Simulation summary

formula  symmetry  functional  remark  result
rhombohedral Ti$_{2}$NbCo$_{9}$  R-3m, rhombohedral  DFT-r2SCAN  -  magnetic moment 0.92 Bohr magnetons per atom
tetragonal CaIr$_{4}$Zn$_{8}$  I4/mmm, tetragonal  DFT-r2SCAN  metallic, and in good metals electrons carry most of the heat  Pugh's ratio B/G 2.16; longitudinal acoustic velocity 4.46 km/s; v$_{t}$ 2.39 km/s; average sound velocity 2.67 km/s; characteristic Debye temperature Θ 317 K; glass limit of κ$_{lat}$ 0.82 W/(m K)
orthorhombic BaCuMnTe$_{3}$  Cmcm, orthorhombic  r2SCAN+rVV10  -  bare plasma frequency ω$_{pl}$ 1.93 eV; root-mean-square Fermi velocity 2.88 ×10⁵ m/s; ρ$_{0λ}$ product 40.0 ×10⁻¹⁶ Ω m²; ω$_{p}$,min 1.64 eV; largest principal plasma frequency 2.08 eV; resistivity scaling figure of merit ρλ for the best axis 34.6 ×10⁻¹⁶ Ω m²
Pd3Cd  I4/mmm  DFT-r2SCAN  -  DOS at the Fermi level 0.54 per eV per atom
triclinic C$_{10}$H$_{12}$N$_{2}$O$_{3}$S  P-1, triclinic  r2SCAN+rVV10 shifted to the HSE06 gap  -  refractive index (589 nm, 33° from c) 1.66; refractive index n at 42° from [010] (λ = 589 nm) 1.90; principal refractive index at 589 nm (51° from a) 2.26
KTlAgBr5  C2/c  r2SCAN+rVV10  -  average QTAIM charge of K 0.87 e; average QTAIM charge of Tl 1.05 e; average QTAIM charge of Ag 0.52 e; average QTAIM charge of Br -0.49 e
K3BS3O12  Ibca  DFT-r2SCAN  -  3p orbital population per K atom (occupied states) 6.0; K 3p-band center vs. VBM (occupied states) -10.91 eV; 2p orbital population per B atom (occupied states) 1.1; B 2p-band center vs. VBM (occupied states) -7.80 eV; 3p orbital population per S atom (occupied states) 1.3; S 3p-band center vs. VBM (occupied states) -6.33 eV
C8H26Br6O4S4Te  P-1  r2SCAN+rVV10  -  calculated E$_{g}$ (direct) 2.92 eV; calculated band gap with SOC 2.61 eV
trigonal Ba$_{3}$Hf$_{2}$TiO$_{9}$  P-3m1, trigonal  DFT-HSE06  -  calculated E$_{g}$ (direct) 4.37 eV; calculated band gap with SOC 4.18 eV; calculated lowest direct bandgap including spin-orbit interaction 4.27 eV
CsC2N7O6  P-1  r2SCAN shifted to the HSE06 gap  -  refractive index (589 nm, 46° from c) 1.65; refractive index n at 24° from [010] (λ = 589 nm) 1.69; principal refractive index at 589 nm (47° from a) 1.80
orthorhombic Sr$_{3}$Bi$_{2}$F  Pnma, orthorhombic  r2SCAN+rVV10  -  bare plasma frequency ω$_{pl}$ 2.88 eV; root-mean-square Fermi velocity 7.03 ×10⁵ m/s; ρ$_{0λ}$ product 44.3 ×10⁻¹⁶ Ω m²; ω$_{p}$,min 0.17 eV; largest principal plasma frequency 4.96 eV; resistivity scaling figure of merit ρλ for the best axis 15.0 ×10⁻¹⁶ Ω m²
cubic Nd$_{4}$Os$_{6}$O$_{19}$  I23, cubic  DFT-r2SCAN  -  d$_{NN}$(Os–O) 1.95 Å; d$_{NN}$(Nd–O) 2.45 Å
CoNi2AuN  P4/mmm  DFT-r2SCAN  -  wavelength of the reflectance dip 460 nm; reflectance at the local minimum of the reflection spectrum 38 %
monoclinic Ti$_{3}$MoB$_{4}$  Pm, monoclinic  DFT-r2SCAN  -  elastic constant C$_{46}$ 5.7 GPa
monoclinic Y$_{2}$Ag$_{2}$In$_{3}$  C2/m, monoclinic  DFT-r2SCAN  -  elastic constant C$_{44}$ 52.3 GPa; elastic constant C$_{55}$ 37.4 GPa; elastic constant C$_{66}$ 38.6 GPa; elastic constant C$_{15}$ 2.9 GPa; elastic constant C$_{25}$ -0.9 GPa; elastic constant C$_{35}$ 3.4 GPa
NdCu4P2  Pnnm  DFT-r2SCAN  -  reflectance at 450 nm 47 %; reflectance at 550 nm 48 %; reflectance at 633 nm 50 %; reflectance at 650 nm 50 %